With r²SCAN, we obtain for intermetallic Sc8PtIn3 (space group P63mc) an average Bader charge of Sc of 1.35 e, an average Bader charge of Pt of -3.46 e and an average Bader charge of In of -2.44 e.

With r2SCAN+U, we obtain for copper rhodium fluoride (Cu3RhF9) (space group Cc) an average Bader charge of Cu of 1.45 e, an average Bader charge of Rh of 1.69 e and an average Bader charge of F of -0.67 e.

Calculations on B2BiCa2Rh5 (space group P4/mbm) with r²SCAN yield an average Bader charge of Ca of 1.33 e, an average Bader charge of Rh of -0.52 e, an average Bader charge of B of -0.08 e and an average Bader charge of Bi of 0.11 e.

With r2SCAN+rVV10, we obtain for bismuth(III) telluride (space group R-3c) an average Bader charge of Bi of 0.85 e and an average Bader charge of Te of -0.57 e.

With r²SCAN, we obtain for calcium nickel aluminum phosphide (Ca2Ni3AlP4) (space group P-4m2) an average Bader charge of Ca of 1.39 e, an average Bader charge of Ni of -0.12 e, an average Bader charge of Al of 2.11 e and an average Bader charge of P of -1.13 e.

With r²SCAN, we obtain for Ti4AlC2P (space group P-6m2) an average Bader charge of Ti of 1.54 e, an average Bader charge of Al of -0.83 e, an average Bader charge of C of -2.02 e and an average Bader charge of P of -1.30 e.

Calculations on antiperovskite Ca3NTl with r²SCAN yield an average Bader charge of Ca of 1.35 e, an average Bader charge of Tl of -1.99 e and an average Bader charge of N of -2.07 e.

Calculations on GeKRbSe3 (space group P-1) with r2SCAN+rVV10 yield an average Bader charge of Rb of 0.82 e, an average Bader charge of K of 0.82 e, an average Bader charge of Ge of 1.04 e and an average Bader charge of Se of -0.89 e.

Calculations on scheelite-type yttrium orthovanadate with r²SCAN yield an average Bader charge of Y of 2.32 e, an average Bader charge of V of 2.31 e and an average Bader charge of O of -1.16 e.

With r2SCAN+rVV10, we obtain for Rb5KTe3 (space group C2/c) an average Bader charge of Rb of 0.76 e, an average Bader charge of K of 0.79 e and an average Bader charge of Te of -1.52 e.

With r²SCAN, we obtain for cubic double perovskite strontium zinc tungstate an average Bader charge of Sr of 1.66 e, an average Bader charge of Zn of 1.42 e, an average Bader charge of W of 3.12 e and an average Bader charge of O of -1.31 e.

With r²SCAN, we obtain for intermetallic Ta6NbAl (space group Cmmm) an average Bader charge of Ta of -0.01 e, an average Bader charge of Nb of -0.01 e and an average Bader charge of Al of 0.06 e.

Calculations on LaPdBi (space group P63/mmc) with r2SCAN+rVV10 yield an average Bader charge of La of 1.58 e, an average Bader charge of Pd of -0.82 e and an average Bader charge of Bi of -0.76 e.

With r²SCAN, we obtain for intermetallic Hf3Ni3Bi4 (space group I-43d) an average Bader charge of Hf of 1.56 e, an average Bader charge of Ni of -0.83 e and an average Bader charge of Bi of -0.55 e.

Calculations on rhodium telluride (Rh3Te8) (space group R-3) with r2SCAN+rVV10 yield an average Bader charge of Rh of -0.19 e and an average Bader charge of Te of 0.07 e.

Calculations on Tl2Co3ScF12 (space group C2/m) with r2SCAN+U yield an average Bader charge of Tl of 0.91 e, an average Bader charge of Co of 1.73 e, an average Bader charge of Sc of 2.25 e and an average Bader charge of F of -0.77 e.

Calculations on C10H8N6Se2Zn (space group Cmce) with r2SCAN+rVV10 yield an average Bader charge of Zn of 1.35 e, an average Bader charge of C of 0.59 e, an average Bader charge of N of -1.37 e, an average Bader charge of H of 0.12 e and an average Bader charge of Se of 0.02 e.

Calculations on hafnium tungsten boride (HfWB2) (space group Amm2) with r²SCAN yield an average Bader charge of Hf of 1.60 e, an average Bader charge of W of 0.38 e and an average Bader charge of B of -0.99 e.

With r2SCAN+rVV10, we obtain for tin antimonide (Sn3Sb4) (space group R-3m) an average Bader charge of Sn of 0.33 e and an average Bader charge of Sb of -0.25 e.

With r2SCAN+U, we obtain for zinc chromium rhodium oxide (ZnCrRhO4) (space group Imma) an average Bader charge of Zn of 1.34 e, an average Bader charge of Cr of 1.86 e, an average Bader charge of Rh of 1.34 e and an average Bader charge of O of -1.14 e.

With r2SCAN+rVV10, we obtain for C6H13Cl2NO2PtS (space group P-1) an average Bader charge of N of -0.56 e, an average Bader charge of H of 0.12 e, an average Bader charge of Pt of 0.56 e, an average Bader charge of C of 0.03 e, an average Bader charge of O of -1.03 e and an average Bader charge of S of 1.38 e.

With r²SCAN, we obtain for intermetallic Pt2AuZn5 (space group I4/mmm) an average Bader charge of Pt of -0.84 e, an average Bader charge of Au of -0.77 e and an average Bader charge of Zn of 0.49 e.

Calculations on intermetallic HoNi4Au (space group F-43m) with r²SCAN yield an average Bader charge of Ho of 1.59 e, an average Bader charge of Ni of -0.22 e and an average Bader charge of Au of -0.70 e.

Calculations on GeRbS3Sc (space group P21/m) with r2SCAN+rVV10 yield an average Bader charge of Rb of 0.83 e, an average Bader charge of Sc of 1.87 e, an average Bader charge of Ge of 0.75 e and an average Bader charge of S of -1.15 e.